Computed values

reaction Mo((CH3)3CN)2(N(CH3)2)2* → Mo((CH3)3CN)(N(CH3)2)2* + (CH3)3CN* on Mo(321) precovered with 3.0 N(CH3)2 per nm², slab area 1.67 × 10⁻¹⁴ cm² per cell; harmonic transition-state theory on RPBE//rev-vdW-DF2 (remark: the saddle has no imaginary mode on a rigid slab; any barrier to entering the layer is left out; may be too fast, as any rise to the separated fragments isn't counted); common logarithm of the reaction probability per surface collision from the gas phase at 300 °C, layer blocking not included: -83.0
H2O* → OH* + H* on Ru(0001) precovered with 6.9 CH3/nm², slab area 1.02 × 10⁻¹⁴ cm² per cell; harmonic transition-state theory on optB88-vdW//rev-vdW-DF2 (remark: the same calculation in rev-vdW-DF2 missed its lab check on clean surfaces' barriers; any barrier to entering the layer is left out); common logarithm of the reaction probability per surface collision from the gas phase at 300 °C, layer blocking not included: -3.1
elementary step CH3CH2OH* → CH2CH2OH* + H* on Ir(111) precovered with 1.9 cyclopentadienyl groups per nm², slab area 1.61 × 10⁻¹⁴ cm² per cell; harmonic transition-state theory on optB88-vdW//rev-vdW-DF2 (remark: the same calculation in rev-vdW-DF2 missed its lab check on clean surfaces' barriers; the layer has a lower arrangement that the search missed; any barrier to entering the layer is left out); common logarithm of the reaction probability per surface collision from the gas phase at 300 °C, layer blocking not included: -5.7
reaction Rh(CH2CHCHCH2)(Cp)* → Rh(CH2CHCCH2)(Cp)* + H* on Rh(111) precovered with 10.2 O per nm², slab area 1.57 × 10⁻¹⁴ cm² per cell; harmonic transition-state theory on RPBE//rev-vdW-DF2 (remark: any barrier to entering the layer is left out; may be too fast, as any rise to the separated fragments isn't counted); common logarithm of the reaction probability per surface collision from the gas phase at 300 °C, layer blocking not included: -18.2